Relaxed structures from a DFT study of Pd at the coincidence interface of Rh(111) with O-terminated α-quartz SiO2(0001)

They can include metastable forms and reference structures, such as a clean host or a free molecule. Learned potentials proposed many of the starting structures, and made any amorphous part.

A periodic cell (O48PdRh91Si20), relaxed in r2SCAN with the first 25 atoms held:
160
Lattice="9.4058 2.3273 0 -6.7184 6.982 0 1.2485 0.1723 25.9086" pbc="T T T"
Si 6.759 2.801 22.11
Si -1.368 5.138 22.058
Si 3.538 5.823 22.062
Si 2.086 1.313 22.208
O 3.373 4.377 22.746
O -1.417 3.805 22.944
O 6.399 4.162 22.872
O -1.533 6.417 23.088
O -4.511 6.906 23.083
O 6.554 1.607 23.213
O 1.36 2.375 23.244
O 3.611 6.901 23.314
Rh -2.983 6.443 24.559
Rh 3.714 4.147 24.734
Rh -0.254 1.803 24.829
Rh 5.121 1.808 24.815
Rh 1.062 4.144 24.845
Rh 6.403 4.155 24.824
Rh -0.327 6.392 24.82
Rh 5.032 6.444 24.834
Rh 1.053 8.769 24.837
Rh 3.719 8.832 24.817
Rh 2.431 1.874 24.937
Rh -1.655 4.065 24.865
Rh 2.333 6.461 24.858
Rh 2.515 0.873 1.046
Rh 3.832 3.204 1.037
Rh 6.526 3.214 1.04
Rh -0.211 5.521 1.032
Rh 5.147 5.53 1.049
Rh 1.16 7.868 1.049
Rh -0.186 0.856 1.106
Rh -1.555 3.205 1.104
Rh 1.165 3.211 1.112
Rh -2.915 5.527 1.055
Rh 2.486 5.524 1.115
Rh -1.539 7.84 1.12
Rh 3.851 7.862 1.06
Rh 7.872 2.405 3.245
Rh -4.226 4.75 3.241
Rh -0.188 2.412 3.267
Rh 2.501 2.411 3.257
Rh 5.192 2.409 3.279
Rh -1.546 4.731 3.278
Rh 1.15 4.747 3.272
Rh 3.843 4.735 3.261
Rh 6.532 4.733 3.267
Rh -5.561 7.065 3.261
Rh -2.867 7.063 3.289
Rh -0.193 7.058 3.257
Rh 2.497 7.061 3.293
Rh 1.163 1.643 5.466
Rh 3.847 1.641 5.47
Rh 6.535 1.643 5.462
Rh -2.876 3.96 5.464
Rh -0.184 3.97 5.456
Rh 2.504 3.969 5.462
Rh 5.184 3.966 5.465
Rh 7.881 3.964 5.46
Rh -4.217 6.295 5.468
Rh -1.525 6.291 5.465
Rh 1.169 6.3 5.469
Rh 3.846 6.3 5.477
Rh 2.506 8.625 5.469
Rh -0.165 5.53 7.638
Rh 5.199 5.531 7.64
Rh -0.175 0.874 7.661
Rh 2.496 0.869 7.667
Rh -1.509 3.192 7.663
Rh 1.159 3.204 7.664
Rh 3.843 3.199 7.671
Rh 6.549 3.197 7.662
Rh -2.862 5.514 7.656
Rh 2.507 5.52 7.706
Rh -1.519 7.846 7.664
Rh 1.176 7.857 7.657
Rh 3.847 7.854 7.691
Rh 5.209 2.43 9.796
Rh -2.877 7.064 9.807
Rh -0.162 7.067 9.806
Rh 5.205 7.075 9.825
Rh -0.179 2.409 9.852
Rh 2.519 2.412 9.856
Rh 7.898 2.401 9.894
Rh -1.493 4.705 9.852
Rh 1.202 4.736 9.907
Rh 3.833 4.746 9.865
Rh 6.537 4.723 9.853
Rh -5.549 7.055 9.884
Rh 2.518 7.063 9.941
Rh 3.895 1.609 11.909
Rh -1.529 6.267 11.894
Rh 6.517 1.687 11.988
Rh -2.818 3.975 11.951
Rh -0.158 4.023 12.036
Rh 5.195 3.977 11.956
Rh 7.87 3.986 12.026
Rh 3.909 6.358 12.032
Pd 1.201 1.652 12.107
Rh -4.158 6.31 12.084
Rh 1.12 6.406 12.07
Rh 2.526 8.638 12.051
Rh 2.521 4.054 12.216
O 5.456 6.01 13.631
O 5.1 1.419 13.725
O 3.956 3.711 13.733
O 1.144 4.075 13.782
O 7.97 4.067 13.982
O 2.738 8.784 13.991
O 0.404 6.601 14.133
O -3.692 6.238 14.267
Rh -1.643 6.527 14.336
Si 4.441 2.56 14.756
Si 8.924 3.079 14.832
Si -3.619 4.698 14.835
Si 1.168 5.342 14.828
O -2.005 4.703 15.325
O 2.632 5.844 15.28
O 0.768 1.614 15.424
O 3.351 1.796 15.661
O 5.595 3.146 15.703
O 8.122 2.512 16.128
O 4.997 6.53 16.138
O 0.421 4.874 16.193
Si 1.973 1.509 16.477
Si 3.513 6.079 16.611
Si -1.076 4.62 16.711
Si 6.66 2.557 16.771
O -4.799 7.05 17.222
O -0.526 8.049 17.18
O -1.268 3.159 17.322
O 3.511 4.708 17.454
O 1.883 2.625 17.639
O 3.009 7.275 17.569
O -1.491 5.753 17.79
O 6.636 3.487 18.086
Si 3.758 8.511 18.308
Si -0.965 7.152 18.448
Si 2.605 3.809 18.453
Si 7.315 4.861 18.574
O 9.296 2.365 19.024
O 6.176 5.899 18.988
O 1.431 4.661 19.146
O -2.162 7.856 19.273
O 0.296 6.954 19.438
O 4.764 8.006 19.461
O 3.579 3.269 19.606
O -1.087 2.297 19.817
Si 1.057 5.778 20.247
Si 5.684 6.889 20.158
Si 4.369 2.083 20.347
Si 9.108 3.304 20.326
O 5.813 2.597 20.819
O 1.175 1.296 20.88
O -2.48 5.276 20.894
O 2.363 6.292 21.034
O 4.898 5.998 21.228
O 0.076 5.174 21.357
O 8.276 2.652 21.544
O 3.571 1.619 21.67

A periodic cell (O48PdRh91Si20), relaxed in r2SCAN with the first 25 atoms held:
160
Lattice="9.4058 2.3273 0 -6.7184 6.982 0 1.2485 0.1723 25.9086" pbc="T T T"
Si 6.759 2.801 22.11
Si -1.368 5.138 22.058
Si 3.538 5.823 22.062
Si 2.086 1.313 22.208
O 3.373 4.377 22.746
O -1.417 3.805 22.944
O 6.399 4.162 22.872
O -1.533 6.417 23.088
O -4.511 6.906 23.083
O 6.554 1.607 23.213
O 1.36 2.375 23.244
O 3.611 6.901 23.314
Rh -2.983 6.443 24.559
Rh 3.714 4.147 24.734
Rh -0.254 1.803 24.829
Rh 5.121 1.808 24.815
Rh 1.062 4.144 24.845
Rh 6.403 4.155 24.824
Rh -0.327 6.392 24.82
Rh 5.032 6.444 24.834
Rh 1.053 8.769 24.837
Rh 3.719 8.832 24.817
Rh 2.431 1.874 24.937
Rh -1.655 4.065 24.865
Rh 2.333 6.461 24.858
Rh 2.506 0.869 1.047
Rh 3.823 3.2 1.036
Rh 6.518 3.209 1.04
Rh -0.22 5.517 1.031
Rh 5.14 5.526 1.048
Rh 1.153 7.864 1.047
Rh -0.194 0.852 1.106
Rh -1.564 3.199 1.106
Rh 1.154 3.206 1.114
Rh -2.924 5.522 1.053
Rh 2.476 5.518 1.114
Rh -1.548 7.835 1.119
Rh 3.842 7.856 1.063
Rh 7.854 2.396 3.245
Rh -4.243 4.742 3.243
Rh -0.206 2.403 3.268
Rh 2.483 2.401 3.26
Rh 5.173 2.398 3.273
Rh -1.562 4.722 3.278
Rh 1.132 4.739 3.271
Rh 3.824 4.726 3.254
Rh 6.513 4.722 3.268
Rh -5.579 7.055 3.261
Rh -2.884 7.055 3.29
Rh -0.212 7.05 3.257
Rh 2.477 7.052 3.293
Rh 1.138 1.628 5.467
Rh 3.82 1.629 5.477
Rh 6.511 1.628 5.466
Rh -2.905 3.948 5.459
Rh -0.209 3.956 5.459
Rh 2.477 3.952 5.461
Rh 5.162 3.953 5.454
Rh 7.855 3.95 5.46
Rh -4.243 6.281 5.468
Rh -1.554 6.275 5.472
Rh 1.142 6.287 5.466
Rh 3.82 6.28 5.469
Rh 2.482 8.61 5.468
Rh -0.194 5.512 7.639
Rh 5.163 5.511 7.64
Rh -0.211 0.856 7.657
Rh 2.46 0.853 7.674
Rh -1.542 3.173 7.659
Rh 1.125 3.185 7.675
Rh 3.808 3.181 7.658
Rh 6.512 3.178 7.665
Rh -2.892 5.496 7.657
Rh 2.471 5.497 7.695
Rh -1.553 7.832 7.663
Rh 1.148 7.834 7.669
Rh 3.814 7.828 7.685
Rh 5.143 2.413 9.797
Rh -1.535 4.684 9.848
Rh 3.785 4.723 9.835
Rh 6.48 4.71 9.846
Rh -2.912 7.041 9.806
Rh 5.17 7.049 9.82
Rh -0.214 7.051 9.808
Rh -0.215 2.387 9.867
Rh 2.448 2.39 9.915
Rh 7.832 2.395 9.884
Rh 1.157 4.734 9.909
Rh -5.584 7.028 9.859
Rh 2.47 7.055 9.932
Rh 3.822 1.582 11.924
Rh -2.862 3.951 11.945
Rh -1.573 6.243 11.901
Rh 1.138 1.537 12.047
Rh 6.462 1.682 11.987
Rh -0.192 3.98 12.037
Rh 5.137 3.958 11.951
Rh 7.806 3.995 12.024
Rh 2.435 8.642 12.026
Rh -4.193 6.29 12.07
Pd 3.801 6.331 12.139
Rh 1.047 6.397 12.062
Rh 2.432 3.953 12.226
O 5.029 1.417 13.717
O 9.817 2.516 13.724
O 3.914 3.723 13.725
O 5.558 5.955 13.679
O 1.118 4.105 13.821
O 7.913 4.326 13.988
O 0.403 6.64 14.131
O -3.68 6.204 14.277
Rh -1.649 6.535 14.347
Si 4.382 2.565 14.748
Si 8.931 3.385 14.797
Si 1.179 5.392 14.834
Si -3.562 4.671 14.857
O 2.658 5.904 15.247
O -1.957 4.732 15.37
O 3.253 1.839 15.639
O 0.631 1.868 15.658
O 5.554 3.116 15.691
O 8.108 2.458 15.859
O 0.466 4.97 16.234
O 5.028 6.527 16.157
Si 1.932 1.583 16.55
Si 3.531 6.091 16.597
Si 6.715 2.546 16.664
Si -1.028 4.693 16.752
O -4.85 7.074 17.185
O -0.425 8.052 17.161
O -1.191 3.242 17.381
O 3.507 4.712 17.427
O 3.009 7.278 17.555
O 1.956 2.608 17.786
O -1.484 5.821 17.817
O 6.771 3.499 17.96
Si 3.763 8.51 18.292
Si 2.63 3.873 18.501
Si -0.946 7.226 18.45
Si 7.36 4.867 18.56
O 9.301 2.341 19.035
O 6.176 5.849 18.992
O 1.437 4.748 19.129
O -2.164 7.98 19.203
O 4.804 7.998 19.409
O 0.266 7.017 19.497
O 3.604 3.401 19.686
O -1.082 2.275 19.826
Si 5.697 6.875 20.14
Si 4.365 2.146 20.346
Si 9.111 3.283 20.334
Si 1.046 5.825 20.265
O 5.825 2.614 20.811
O 1.177 1.28 20.881
O -2.47 5.267 20.88
O 2.357 6.32 21.054
O 4.89 6.014 21.218
O 0.078 5.176 21.359
O 3.567 1.624 21.648
O 8.279 2.638 21.554

A periodic cell (O48PdRh91Si20), relaxed in r2SCAN with the first 25 atoms held:
160
Lattice="9.4058 2.3273 0 -6.7184 6.982 0 1.2485 0.1723 25.9086" pbc="T T T"
Si 6.759 2.801 22.11
Si -1.368 5.138 22.058
Si 3.538 5.823 22.062
Si 2.086 1.313 22.208
O 3.373 4.377 22.746
O -1.417 3.805 22.944
O 6.399 4.162 22.872
O -1.533 6.417 23.088
O -4.511 6.906 23.083
O 6.554 1.607 23.213
O 1.36 2.375 23.244
O 3.611 6.901 23.314
Rh -2.983 6.443 24.559
Rh 3.714 4.147 24.734
Rh -0.254 1.803 24.829
Rh 5.121 1.808 24.815
Rh 1.062 4.144 24.845
Rh 6.403 4.155 24.824
Rh -0.327 6.392 24.82
Rh 5.032 6.444 24.834
Rh 1.053 8.769 24.837
Rh 3.719 8.832 24.817
Rh 2.431 1.874 24.937
Rh -1.655 4.065 24.865
Rh 2.333 6.461 24.858
Rh 2.505 0.867 1.046
Rh 3.822 3.198 1.036
Rh 6.517 3.209 1.04
Rh -0.221 5.516 1.031
Rh 5.138 5.525 1.049
Rh 1.151 7.863 1.048
Rh -0.195 0.851 1.105
Rh -1.566 3.199 1.105
Rh 1.153 3.204 1.114
Rh -2.924 5.522 1.054
Rh 2.475 5.516 1.112
Rh -1.55 7.833 1.119
Rh 3.84 7.854 1.064
Rh 7.852 2.394 3.243
Rh -4.246 4.74 3.245
Rh -0.208 2.401 3.267
Rh 2.481 2.4 3.261
Rh 5.172 2.397 3.274
Rh -1.565 4.719 3.279
Rh 1.13 4.736 3.271
Rh 3.822 4.724 3.255
Rh 6.51 4.72 3.269
Rh -0.214 7.047 3.255
Rh 2.476 7.05 3.291
Rh -5.582 7.054 3.259
Rh -2.888 7.052 3.292
Rh 1.136 1.625 5.465
Rh 3.816 1.623 5.474
Rh 6.504 1.626 5.46
Rh -2.909 3.946 5.459
Rh 2.474 3.948 5.463
Rh 5.158 3.95 5.456
Rh 7.852 3.947 5.456
Rh -0.212 3.952 5.46
Rh -4.244 6.277 5.475
Rh -1.554 6.274 5.466
Rh 1.139 6.284 5.463
Rh 3.812 6.275 5.474
Rh 2.479 8.61 5.468
Rh -0.2 5.506 7.638
Rh 5.16 5.505 7.638
Rh -0.218 0.85 7.654
Rh 2.458 0.853 7.674
Rh -1.545 3.168 7.657
Rh 1.121 3.182 7.681
Rh 3.807 3.179 7.661
Rh 6.509 3.171 7.664
Rh -2.893 5.489 7.668
Rh 2.467 5.492 7.695
Rh -1.555 7.828 7.663
Rh 1.138 7.829 7.654
Rh 3.808 7.827 7.681
Rh 5.142 2.404 9.795
Rh -1.549 4.684 9.844
Rh 6.484 4.703 9.841
Rh -2.917 7.043 9.802
Rh -0.21 7.036 9.81
Rh 5.147 7.048 9.816
Rh -0.225 2.371 9.854
Rh 2.436 2.386 9.923
Rh 7.831 2.378 9.884
Rh 1.15 4.72 9.911
Rh 3.773 4.718 9.859
Rh -5.591 7.031 9.854
Rh 2.468 7.041 9.942
Rh 3.822 1.582 11.928
Rh -2.922 3.952 11.929
Rh 5.139 3.955 11.947
Rh -1.582 6.26 11.889
Rh 1.137 1.519 12.048
Rh 6.465 1.67 11.991
Rh 7.787 3.973 12.017
Rh 3.842 6.329 12.041
Rh 2.455 8.604 12.039
Pd -0.226 3.957 12.119
Rh -4.203 6.274 12.069
Rh 1.085 6.394 12.071
Rh 2.476 3.985 12.233
O 5.045 1.413 13.724
O 9.817 2.534 13.723
O 3.951 3.728 13.725
O 5.437 6.015 13.657
O 1.245 4.08 13.878
O 7.91 4.343 13.978
O 0.41 6.603 14.117
O -3.674 6.229 14.28
Rh -1.64 6.524 14.334
Si 4.392 2.561 14.751
Si 8.926 3.401 14.793
Si 1.213 5.383 14.849
Si -3.587 4.693 14.852
O -1.968 4.711 15.338
O 2.662 5.954 15.281
O 3.252 1.841 15.63
O 0.624 1.876 15.661
O 5.552 3.119 15.704
O 8.104 2.469 15.852
O 0.458 4.967 16.23
O 5.038 6.547 16.172
Si 1.933 1.591 16.544
Si 3.542 6.109 16.623
Si 6.718 2.549 16.67
Si -1.041 4.691 16.73
O -4.848 7.084 17.186
O -0.415 8.053 17.161
O -1.206 3.246 17.372
O 3.517 4.722 17.438
O 3.022 7.286 17.591
O 1.963 2.617 17.779
O -1.502 5.827 17.787
O 6.772 3.5 17.969
Si 3.772 8.531 18.307
Si -0.951 7.22 18.44
Si 2.636 3.876 18.503
Si 7.352 4.877 18.559
O 9.304 2.365 19.035
O 6.165 5.859 18.988
O 1.44 4.742 19.134
O -2.165 7.977 19.196
O 4.812 8.025 19.428
O 0.256 7.002 19.49
O 3.608 3.397 19.688
O -1.09 2.293 19.828
Si 5.695 6.883 20.142
Si 4.367 2.14 20.344
Si 9.107 3.302 20.336
Si 1.046 5.821 20.266
O 5.827 2.606 20.811
O 1.174 1.297 20.883
O -2.465 5.266 20.877
O 2.356 6.32 21.054
O 4.89 6.019 21.219
O 0.082 5.175 21.366
O 3.568 1.617 21.646
O 8.28 2.648 21.553

A periodic cell (O48PdRh91Si20), relaxed in r2SCAN with the first 25 atoms held:
160
Lattice="9.4058 2.3273 0 -6.7184 6.982 0 1.2485 0.1723 25.9086" pbc="T T T"
Si 6.759 2.801 22.11
Si -1.368 5.138 22.058
Si 3.538 5.823 22.062
Si 2.086 1.313 22.208
O 3.373 4.377 22.746
O -1.417 3.805 22.944
O 6.399 4.162 22.872
O -1.533 6.417 23.088
O -4.511 6.906 23.083
O 6.554 1.607 23.213
O 1.36 2.375 23.244
O 3.611 6.901 23.314
Rh -2.983 6.443 24.559
Rh 3.714 4.147 24.734
Rh -0.254 1.803 24.829
Rh 5.121 1.808 24.815
Rh 1.062 4.144 24.845
Rh 6.403 4.155 24.824
Rh -0.327 6.392 24.82
Rh 5.032 6.444 24.834
Rh 1.053 8.769 24.837
Rh 3.719 8.832 24.817
Rh 2.431 1.874 24.937
Rh -1.655 4.065 24.865
Rh 2.333 6.461 24.858
Rh 2.51 0.87 1.046
Rh 3.827 3.201 1.036
Rh 6.523 3.21 1.04
Rh -0.217 5.517 1.03
Rh 5.145 5.526 1.049
Rh 1.156 7.864 1.048
Rh -0.189 0.852 1.105
Rh -1.559 3.2 1.106
Rh 1.158 3.206 1.114
Rh -2.919 5.523 1.054
Rh 2.481 5.519 1.114
Rh -1.544 7.836 1.119
Rh 3.846 7.857 1.062
Rh 7.864 2.398 3.245
Rh -4.234 4.743 3.243
Rh -0.196 2.404 3.27
Rh 2.493 2.404 3.259
Rh 5.184 2.4 3.274
Rh -1.552 4.722 3.28
Rh 1.141 4.739 3.272
Rh 3.833 4.727 3.256
Rh 6.522 4.723 3.269
Rh -5.57 7.058 3.262
Rh -2.876 7.056 3.289
Rh -0.202 7.051 3.255
Rh 2.487 7.054 3.292
Rh 1.147 1.629 5.471
Rh 3.831 1.627 5.473
Rh 6.52 1.632 5.463
Rh -2.892 3.951 5.461
Rh -0.197 3.961 5.463
Rh 2.493 3.952 5.467
Rh 5.175 3.955 5.456
Rh 7.868 3.953 5.46
Rh -4.23 6.284 5.47
Rh -1.539 6.28 5.466
Rh 1.156 6.288 5.464
Rh 3.833 6.283 5.469
Rh 2.494 8.612 5.467
Rh -0.181 5.514 7.638
Rh 5.181 5.513 7.639
Rh -0.198 0.855 7.667
Rh 2.479 0.857 7.676
Rh -1.527 3.175 7.66
Rh 1.142 3.189 7.67
Rh 3.825 3.187 7.661
Rh 6.529 3.177 7.668
Rh -2.877 5.499 7.659
Rh 2.488 5.499 7.693
Rh -1.536 7.836 7.665
Rh 1.157 7.837 7.654
Rh 3.829 7.831 7.684
Rh 5.165 2.415 9.799
Rh -1.513 4.686 9.85
Rh 6.508 4.701 9.847
Rh -2.881 7.049 9.809
Rh -0.187 7.05 9.803
Rh 5.184 7.054 9.817
Rh -0.189 2.393 9.867
Rh 2.474 2.392 9.914
Rh 7.87 2.394 9.872
Rh 1.178 4.732 9.906
Rh 3.803 4.726 9.856
Rh -5.557 7.039 9.855
Rh 2.496 7.054 9.941
Rh 3.841 1.59 11.932
Rh -2.849 3.966 11.943
Rh -1.553 6.241 11.899
Rh 1.163 1.546 12.047
Rh -0.164 3.987 12.036
Rh 5.157 3.979 11.958
Rh 7.858 4.035 12.017
Rh 3.881 6.328 12.036
Rh 2.532 8.609 12.036
Pd 6.541 1.696 12.069
Rh -4.178 6.283 12.07
Rh 1.118 6.381 12.056
Rh 2.473 3.999 12.233
O 5.446 5.994 13.637
O 4.943 1.401 13.748
O 9.829 2.541 13.738
O 3.914 3.737 13.744
O 1.123 4.096 13.813
O 7.888 4.322 13.986
O 0.379 6.631 14.118
O -3.702 6.205 14.281
Rh -1.68 6.517 14.342
Si 4.341 2.565 14.77
Si 8.912 3.387 14.799
Si -3.608 4.667 14.847
Si 1.154 5.387 14.828
O -1.997 4.696 15.347
O 2.624 5.907 15.258
O 0.588 1.877 15.684
O 3.205 1.865 15.669
O 5.529 3.103 15.704
O 8.085 2.445 15.846
O 0.428 4.952 16.216
O 5 6.507 16.15
Si 1.89 1.582 16.572
Si 3.504 6.073 16.603
Si 6.698 2.531 16.663
Si -1.066 4.678 16.733
O -4.881 7.061 17.18
O -0.433 8.034 17.156
O -1.221 3.232 17.374
O 3.477 4.683 17.415
O 3 7.253 17.578
O 1.917 2.584 17.827
O -1.515 5.813 17.797
O 6.764 3.479 17.964
Si 3.753 8.495 18.3
Si -0.963 7.21 18.442
Si 2.614 3.856 18.51
Si 7.346 4.852 18.559
O 9.294 2.325 19.046
O 6.161 5.831 18.996
O 1.432 4.741 19.139
O -2.171 7.973 19.2
O 4.808 7.995 19.409
O 0.249 6.999 19.491
O 3.606 3.396 19.685
O -1.086 2.268 19.82
Si 5.697 6.869 20.14
Si 4.366 2.14 20.345
Si 9.109 3.28 20.335
Si 1.043 5.823 20.268
O 5.827 2.607 20.811
O 1.176 1.28 20.881
O -2.463 5.259 20.871
O 2.358 6.321 21.051
O 4.892 6.016 21.225
O 0.084 5.178 21.372
O 3.568 1.622 21.648
O 8.281 2.64 21.559

A periodic cell (O48PdRh91Si20), relaxed in r2SCAN with the first 25 atoms held:
160
Lattice="9.4058 2.3273 0 -6.7184 6.982 0 1.2485 0.1723 25.9086" pbc="T T T"
Si 6.759 2.801 22.11
Si -1.368 5.138 22.058
Si 3.538 5.823 22.062
Si 2.086 1.313 22.208
O 3.373 4.377 22.746
O -1.417 3.805 22.944
O 6.399 4.162 22.872
O -1.533 6.417 23.088
O -4.511 6.906 23.083
O 6.554 1.607 23.213
O 1.36 2.375 23.244
O 3.611 6.901 23.314
Rh -2.983 6.443 24.559
Rh 3.714 4.147 24.734
Rh -0.254 1.803 24.829
Rh 5.121 1.808 24.815
Rh 1.062 4.144 24.845
Rh 6.403 4.155 24.824
Rh -0.327 6.392 24.82
Rh 5.032 6.444 24.834
Rh 1.053 8.769 24.837
Rh 3.719 8.832 24.817
Rh 2.431 1.874 24.937
Rh -1.655 4.065 24.865
Rh 2.333 6.461 24.858
Rh 2.507 0.87 1.046
Rh 3.823 3.202 1.036
Rh 6.519 3.211 1.04
Rh -0.22 5.518 1.031
Rh 5.14 5.528 1.048
Rh 1.152 7.866 1.048
Rh -0.193 0.855 1.105
Rh -1.564 3.201 1.105
Rh 1.155 3.207 1.114
Rh -2.923 5.524 1.054
Rh 2.476 5.52 1.114
Rh -1.547 7.836 1.118
Rh 3.842 7.858 1.062
Rh 7.855 2.401 3.244
Rh -4.243 4.746 3.242
Rh -0.206 2.407 3.269
Rh 2.484 2.406 3.261
Rh 5.176 2.403 3.274
Rh -1.562 4.725 3.28
Rh 1.132 4.742 3.271
Rh 3.824 4.729 3.255
Rh 6.512 4.726 3.268
Rh -5.579 7.059 3.26
Rh -2.884 7.059 3.289
Rh -0.21 7.054 3.256
Rh 2.478 7.056 3.292
Rh 1.14 1.635 5.466
Rh 3.82 1.632 5.472
Rh 6.506 1.635 5.464
Rh -2.903 3.954 5.459
Rh -0.209 3.962 5.46
Rh 2.478 3.958 5.465
Rh 5.163 3.961 5.459
Rh 7.858 3.955 5.462
Rh -4.242 6.287 5.47
Rh -1.55 6.283 5.467
Rh 1.143 6.291 5.467
Rh 3.82 6.286 5.467
Rh 2.48 8.616 5.465
Rh -0.195 5.519 7.642
Rh 5.164 5.519 7.64
Rh -0.211 0.863 7.659
Rh 2.466 0.861 7.672
Rh -1.542 3.182 7.66
Rh 1.126 3.194 7.674
Rh 3.811 3.192 7.662
Rh 6.514 3.185 7.667
Rh -2.892 5.502 7.66
Rh 2.471 5.504 7.697
Rh -1.551 7.839 7.664
Rh 1.144 7.844 7.655
Rh 3.813 7.837 7.679
Rh 5.149 2.419 9.797
Rh 6.487 4.716 9.846
Rh -5.59 7.051 9.835
Rh -2.9 7.052 9.803
Rh -0.204 7.059 9.809
Rh 5.161 7.056 9.812
Rh -0.218 2.398 9.867
Rh 2.451 2.393 9.914
Rh 7.836 2.396 9.885
Rh -1.537 4.697 9.856
Rh 1.156 4.734 9.908
Rh 3.782 4.733 9.859
Rh 2.481 7.06 9.94
Rh 3.834 1.609 11.924
Rh -2.871 3.957 11.949
Rh -1.541 6.25 11.909
Rh 1.115 1.571 12.034
Rh 6.471 1.683 11.993
Rh -0.184 3.978 12.043
Rh 5.14 3.968 11.955
Rh 7.803 4.009 12.027
Rh 3.84 6.328 12.04
Rh 2.439 8.628 12.033
Pd -4.211 6.295 12.121
Rh 1.083 6.401 12.067
Rh 2.459 4.003 12.224
O 5.435 6.068 13.649
O 5.023 1.41 13.73
O 9.819 2.539 13.711
O 3.935 3.731 13.729
O 1.133 4.094 13.816
O 7.895 4.327 13.995
O 0.409 6.625 14.122
O -3.662 6.261 14.432
Rh -1.645 6.523 14.36
Si 4.386 2.567 14.756
Si 8.928 3.39 14.795
Si 1.186 5.381 14.833
Si -3.583 4.699 14.888
O -1.955 4.689 15.346
O 2.659 5.896 15.257
O 0.628 1.871 15.656
O 3.249 1.871 15.656
O 5.564 3.117 15.693
O 8.115 2.452 15.855
O 0.464 4.954 16.226
O 5.037 6.484 16.18
Si 1.927 1.58 16.552
Si 3.531 6.071 16.609
Si 6.722 2.539 16.664
Si -1.033 4.677 16.736
O -4.859 7.069 17.183
O -0.421 8.045 17.155
O -1.191 3.234 17.383
O 3.494 4.691 17.433
O 3.013 7.264 17.562
O 1.937 2.59 17.802
O -1.493 5.816 17.792
O 6.778 3.487 17.964
Si 3.763 8.503 18.294
Si -0.949 7.214 18.439
Si 2.619 3.855 18.51
Si 7.361 4.86 18.562
O 9.301 2.329 19.04
O 6.176 5.838 18.996
O 1.431 4.733 19.14
O -2.162 7.97 19.199
O 4.81 7.995 19.408
O 0.262 7.001 19.487
O 3.601 3.388 19.69
O -1.08 2.27 19.828
Si 5.699 6.87 20.139
Si 4.367 2.135 20.346
Si 9.112 3.277 20.335
Si 1.046 5.82 20.266
O 5.827 2.607 20.811
O 1.178 1.277 20.881
O -2.465 5.263 20.875
O 2.359 6.318 21.05
O 4.892 6.015 21.222
O 0.082 5.179 21.369
O 3.57 1.616 21.65
O 8.281 2.637 21.558
